DFT results

Compound & Space group & System & Functional & Remark & Result \\
\hline
orthorhombic Nb$_{2}$CaO$_{6}$ & Pbcn & - & r2SCAN & - & mean linear thermal expansion (100 K) 4.3 ppm/K; mean linear thermal expansion (200 K) 7.2 ppm/K; mean linear thermal expansion (300 K) 8.5 ppm/K; mean linear thermal expansion (400 K) 9.2 ppm/K; mean linear thermal expansion (500 K) 9.6 ppm/K; mean linear thermal expansion (700 K) 10.0 ppm/K \\
Na2ThF6 & P321 & holes & r2SCAN+SOC & The holes are so heavy that they may hop rather than move in bands, which the calculation assumes & Seebeck coefficient at 600 K (doping 1e+18 per cm³) 827 μV/K; Seebeck coefficient at 600 K (doping 1e+19 per cm³) 629 μV/K; Seebeck coefficient at 600 K (doping 1e+20 per cm³) 430 μV/K; Seebeck coefficient at 600 K (doping 1e+21 per cm³) 232 μV/K \\
tetragonal InPd$_{2}$Pu$_{2}$ & P4/mbm & - & r2SCAN & - & vibrational free energy (50 K) 14 meV/atom; vibrational free energy (100 K) 6 meV/atom; vibrational free energy (200 K) -27 meV/atom; vibrational free energy (298 K) -72 meV/atom; vibrational free energy (600 K) -254 meV/atom; vibrational free energy (1000 K) -557 meV/atom \\
rhombohedral ZnC$_{2}$S$_{2}$O$_{6}$F$_{6}$ & R-3 & mobile holes (h⁺) & r2SCAN+SOC & - & Seebeck coefficient at 600 K (doping 1e+18 per cm³) 786 μV/K; Seebeck coefficient at 600 K (doping 1e+19 per cm³) 588 μV/K; Seebeck coefficient at 600 K (doping 1e+20 per cm³) 389 μV/K; Seebeck coefficient at 600 K (doping 1e+21 per cm³) 188 μV/K \\
monoclinic RuNiSe$_{4}$ & P2$_{1}$/c & - & r2SCAN & - & vibrational free energy (50 K) 34 meV/atom; vibrational free energy (100 K) 31 meV/atom; vibrational free energy (200 K) 15 meV/atom; vibrational free energy (298 K) -11 meV/atom; vibrational free energy (600 K) -135 meV/atom; vibrational free energy (1000 K) -358 meV/atom \\
K2TiSi3O9 & P63/m & at 300 K & r2SCAN & - & median free path (heat carriers) 2.6 nm; median speed (heat carriers) 2.8 km/s; median lifetime (heat carriers) 1.3 ps \\
orthorhombic CoLuC$_{2}$ & Amm2 & - & r2SCAN & - & plasma energy (a) 3.2 eV; plasma energy (b) 2.1 eV; plasma energy (c) 2.4 eV \\
triclinic FeTi$_{4}$P$_{6}$O$_{24}$ & P-1 & 600 K & r2SCAN+U & - & frequency below which heat is carried (50%) 74 cm-1; frequency below which heat is carried (90%) 394 cm-1 \\